Formula	System	Theory	WBI(Zn–N_amine)	WBI of the Zn–O(hydroxide) bond	Smallest Zn–O(water) Wiberg bond index (WBI)	Highest WBI among the Zn–H2O bonds
aqueous [Zn(NH2OH)(OH)(H2O)4]⁺	octahedral, singlet, ligand bound by 1 amine N, protonated at O on N; ligand, in any protonation state: hydroxylamine	ωB97M-V/SMD//B3LYP-D4 with no outer waters	0.14	0.18	0.09	0.10